Task: estimate the DFT (PBEsol) result for Rb2PdCl2FBr (space group Amm2).
Answer: static permittivity 5.5

Task: estimate the DFT (r2SCAN) result for InSbO4 (indium antimonate) (space group I41/amd) (using the InPO4 cell parameters).
Answer: mean distance to the nearest neighbour 1.822 Å and mean distance from the Sb site to its 4 nearest neighbours 1.786 Å

Task: estimate the SevenNet-l3i5 (machine-learned potential) result for Mg3CdZn2O6 (space group P3m1).
Answer: shear modulus (Hill average) 35.69 GPa, Young's modulus (Hill average) 96.94 GPa, elastic constant C11 166.1 GPa, elastic constant C12 91.44 GPa, elastic constant C13 86.37 GPa and elastic constant C33 163.5 GPa

Q: What does DFT (PBEsol) give for MgZn2STeSe (space group C2)?
A: The static permittivity is 9.6.